First-principles data

RuIrSi2, thin (110)-oriented layer, approximately 15 Å thick, with Pd on the outermost Ru sites; DFT-PBEsol; density of states within about 0.2 eV of the Fermi energy: 0.556 states/eV per atom